Calculated properties

When Ta migration along the Σ5 (310)[001] symmetric tilt grain boundary in fcc Cu is calculated with RPBE (remark: the same calculation in r2SCAN missed its lab check), the migration barrier of the pair of substitutional Ta and a vacancy on Cu sites (along [001]) is 1.22 eV, the migration barrier of the pair of substitutional Ta and a vacancy on Cu sites (along [1-30]) is 1.37 eV, the migration barrier of the Ta interstitial or interstitialcy (along [001]) is 1.23 eV and the migration barrier of the Ta interstitial or interstitialcy (along [1-30]) is 1.52 eV.